Computed values

When a gain peak (mostly the antisymmetric Si-O stretch of O bonded to two Si) in the infrared difference spectrum (after less before, reacting groups only, field normal to the surface, 20 cm-1 line width) of the step O-H* + SiMe2(NMe2)2 → O-SiMe(NMe2)2* + CH4 on a-SiO2 (4.1 OH/nm²) (simulation cell of 1.5 nm²) is calculated with r2SCAN+rVV10 (remark: such values missed their lab check in r2SCAN+rVV10; one small patch, and a learned potential made the glass; the product may have lower forms), the harmonic wavenumber is 1154 cm-1.